Computed values

crystal; space group; system; method; remark; result
amorphous InGaZnO4 (a-InGaZnO4); -; "O atom (bonded to 1 In, 2 Ga and 1 Zn; 2.65 Å from the defect) at an O vacancy holding two H (charge +2; as one H on metal and a hydroxyl; the missing O was bonded to 2 Ga and 1 Zn; nearest metals Ga at 2.0 Å, Zn at 2.1 Å, Ga at 2.5 Å, Ga at 3.1 Å and In at 3.4 Å)"; LAK on r2SCAN geometries; "such values missed their lab check; a learned potential made the glass"; ¹⁷O quadrupole coupling C_Q (eQV_zz/h) 2.98 MHz
bixbyite In2O3; Ia-3, No. 206; complex formed by F at an interstitial site and F at an interstitial site, charge -1, spin 1/2, about C1 symmetry, nucleus: F with 3 In at 2.19 to 2.26 Å and 3 O at 2.45 to 2.48 Å, part of the defect, 5.3 Å from the atom with the most spin; PBEsol on HSE06 geometries; -; ∫(ρ↑ − ρ↓) dV over the atom's Voronoi cell 0.002 electrons
isolated neutral Cs–Os diatomic system; -; lowest electronic state found, head-on collision, by centre-of-mass energy; scalar-relativistic LDA; not checked against measurements; "turning-point distance for a collision energy of 300 eV 1.016 Å; turning-point distance for a collision energy of 1000 eV 0.764 Å; turning-point distance for a collision energy of 3000 eV 0.563 Å"
Ta in place of Li at the 180° domain wall on (11-20) in R3c LiNbO3; -; the Y wall, charge +4, defect at (0.25, 0.25, 0.25) of the non-polar parent's rhombohedral cell, one defect per 82 Å² of wall; r2SCAN on r2SCAN+rVV10 geometries; "not checked against measurements; a deeper place may be missing; uncorrected for its images' field, which can attract the wall"; defect-to-DW binding energy (positive means attraction) 0.073 eV
H2O on amorphous SiO2 with 4.1 OH/nm²; -; coverage 0.69 per nm², intact; RPA+rSE@PBEsol//r2SCAN+rVV10; "the same calculation in CCSD(T)-corrected RPA+rSE missed its lab check; one small patch, and a learned potential made the glass; the surface is metastable, as it has a lower form"; adsorption energy, negative when adsorption is favourable -0.74 eV
amorphous In-Ga oxide (In:Ga = 1:2); -; "O atom (bonded to 2 In and 1 Ga; to 3 In and 1 Ga without the defect; 3.63 Å from the defect) at an O vacancy holding one H (charge +1; as H on metal; the missing O was bonded to 2 In and 1 Ga; nearest metals Ga at 1.9 Å, In at 2.2 Å, In at 2.4 Å, Ga at 3.0 Å and Ga at 3.4 Å)"; LAK on r2SCAN geometries; "such values missed their lab check; a learned potential made the glass"; ¹⁷O quadrupole coupling C_Q (eQV_zz/h) 4.77 MHz
fluorinated m-ZrO2(-111), F areal density 18.0 × 10¹⁴ cm⁻²; -; etch step *ZrF5 + *O + HF(g) + H2O(g) → *ZrF5-F + *O-H + H2O(g) (HF splitting its H-F bond over ZrF5 and O, with H2O as the proton's relay), 1.33 nm² cell; rev-vdW-DF2//r2SCAN+rVV10; "not checked against measurements; other bonds change too; the product isn't quite the equation's; the surface is metastable, as it has a lower form"; reaction energy from the separated reactants to the separated products 0.22 eV
LuPdAl; P-62m; r2SCAN structure; LAK + Boltzmann transport with a constant mean free path; "the same calculation in r2SCAN missed its lab check; so anisotropic that a polycrystal's value can lie far from the mean"; "nH(295 K) from the magnitude of the mean Hall coefficient 11.4 ×10²² cm⁻³; Hall mobility μH at 295 K per nanometer of mean free path 0.454 cm²/(V s)"
Ti(NMe2)4 adsorbed on bare RuAl(110); -; coverage 1.00 per nm², intact; rev-vdW-DF2; -; shortest N-Ru bond length between adsorbate and surface 2.19 Å
RuSi(110) (CsCl prototype, Ru/Si termination) with Cl on one Si site 4.2 Å deep; -; -; BEEF-vdW on rescaled rev-vdW-DF2 geometries; the same calculation in rev-vdW-DF2 missed its lab check on pure metals; incorporation energy of Cl in place of Si (Cl supplied by gaseous HCl minus ½ H2, displaced atom going to crystalline Si) 5.09 eV
the gas-phase protolysis MoH2Cp2 + HCOOH → MoH2(HCOO)Cp + CpH; -; -; PBE0-D3(BJ)//ωB97X-D3(BJ); "the same calculation in ωB97M-V missed its lab check on activation energies; the saddle lies below the separated products"; H(TS) − H(separated reactants) at 298 K on the singlet (S = 0) surface 133.2 kJ/mol
isolated slab with 5 metal-atom layers built from bulk ferroelectric Pca21 Hf0.5Zr0.5O2 in the (111) orientation; -; polar axis c, Hf and Zr in alternate planes, with 4 H2O taken up on each face per 45 Å² cell; one-shot HSE06 on r2SCAN+rVV10 orbitals and geometries; not checked against measurements; E_rel of the parent crystal (reference: bulk monoclinic P21/c) 66.1 meV per cation